Calculated properties

binary-encounter-Bethe (BEB) theory on G0W0 levels//ωB97X-D3(BJ) run on gaseous Sb(NMe2)2, name: bis(dimethylamido)antimony (remark: not checked against measurements) finished: electron energy at the peak of the ionization cross section = 68 eV
binary-encounter-Bethe (BEB) theory on G0W0 levels//ωB97X-D3(BJ) run on gaseous ZnMe(StBu), name: (tert-butanethiolato)(methyl)zinc (remark: not checked against measurements) finished: electron energy at the peak of the ionization cross section = 72 eV
binary-encounter-Bethe (BEB) theory on G0W0 levels//ωB97X-D3(BJ) run on gaseous StBu, name: tert-butanethiyl radical (remark: not checked against measurements) finished: electron energy at the peak of the ionization cross section = 69 eV
binary-encounter-Bethe (BEB) theory on G0W0 levels//ωB97X-D3(BJ) run on gaseous InMe2F, name: fluorodimethylindium (remark: not checked against measurements) finished: electron energy at the peak of the ionization cross section = 84 eV